DFT results

[r2SCAN meta-GGA] Ca4Sb6O19 [I23, No. 197], 121Sb Mössbauer spectroscopy: isomer shift at Sb nuclei (InSb standard) = 8.31 mm/s, quadrupolar coupling constant at the Sb nucleus = 1.12 mm/s, Vzz at the Sb nucleus = -2.56 ×10²¹ V/m², ηQ(Sb) = 0.23
[r2SCAN meta-GGA] Pd8PtSb2 [C2/m, No. 12], 121Sb Mössbauer spectroscopy: isomer shift at Sb nuclei (InSb standard) = 1.12 mm/s, quadrupolar coupling constant at the Sb nucleus = -3.71 mm/s, Vzz at the Sb nucleus = 8.46 ×10²¹ V/m², ηQ(Sb) = 0.88
[r²SCAN+rVV10] Ba6Sb2PSe [P21/c, No. 14], 121Sb Mössbauer spectroscopy: isomer shift at Sb nuclei (InSb standard) = 0.92 mm/s, quadrupolar coupling constant at the Sb nucleus = 2.52 mm/s, Vzz at the Sb nucleus = -5.76 ×10²¹ V/m², ηQ(Sb) = 0.82
[r2SCAN meta-GGA] Rb2USb3O12 [R-3m, No. 166], 121Sb Mössbauer spectroscopy: isomer shift at Sb nuclei (InSb standard) = 8.74 mm/s, quadrupolar coupling constant at the Sb nucleus = -1.92 mm/s, Vzz at the Sb nucleus = 4.37 ×10²¹ V/m², ηQ(Sb) = 0.41
[r²SCAN+rVV10] Ba2USbSe6 [P21/c, No. 14], 121Sb Mössbauer spectroscopy: isomer shift at Sb nuclei (InSb standard) = -7.40 mm/s, quadrupolar coupling constant at the Sb nucleus = -0.79 mm/s, Vzz at the Sb nucleus = 1.80 ×10²¹ V/m², ηQ(Sb) = 0.83
[r²SCAN+rVV10] LaZrSb2 [R-3m], 121Sb Mössbauer spectrum: isomer shift at Sb nuclei (InSb standard) = 1.28 mm/s, quadrupolar coupling constant at the Sb nucleus = 0.48 mm/s, Vzz at the Sb nucleus = -1.09 ×10²¹ V/m², ηQ(Sb) = 0.00
[r2SCAN meta-GGA] BaLaMgSbO6 [F-43m], 121Sb Mössbauer spectrum: isomer shift at Sb nuclei (InSb standard) = 8.71 mm/s, quadrupolar coupling constant at the Sb nucleus = 0.00 mm/s
[r2SCAN meta-GGA] SrAl2Sb2O7 [R32, No. 155], 121Sb Mössbauer spectroscopy: isomer shift at Sb nuclei (InSb standard) = -1.88 mm/s, quadrupolar coupling constant at the Sb nucleus = 15.15 mm/s, Vzz at the Sb nucleus = -34.6 ×10²¹ V/m², ηQ(Sb) = 0.00
[r2SCAN meta-GGA] Na3Mg2SbO6 [C2/m], 121Sb Mössbauer spectrum: isomer shift at Sb nuclei (InSb standard) = 7.78 mm/s, quadrupolar coupling constant at the Sb nucleus = -1.30 mm/s, Vzz at the Sb nucleus = 2.96 ×10²¹ V/m², ηQ(Sb) = 0.35
[r²SCAN+rVV10] Ca3SbAs [Pmmn, No. 59], 121Sb Mössbauer spectroscopy: isomer shift at Sb nuclei (InSb standard) = 1.29 mm/s, quadrupolar coupling constant at the Sb nucleus = 4.15 mm/s, Vzz at the Sb nucleus = -9.46 ×10²¹ V/m², ηQ(Sb) = 0.36
[r²SCAN+rVV10] Na3ScSb2Se6 [C2/m, No. 12], 121Sb Mössbauer spectroscopy: isomer shift at Sb nuclei (InSb standard) = -8.27 mm/s, quadrupolar coupling constant at the Sb nucleus = 0.15 mm/s, Vzz at the Sb nucleus = -0.33 ×10²¹ V/m², ηQ(Sb) = 0.65
[r2SCAN meta-GGA] Zr6AgSb2 [P-62m], 121Sb Mössbauer spectrum: isomer shift at Sb nuclei (InSb standard) = 2.15 mm/s, quadrupolar coupling constant at the Sb nucleus = -1.64 mm/s, Vzz at the Sb nucleus = 3.75 ×10²¹ V/m², ηQ(Sb) = 0.00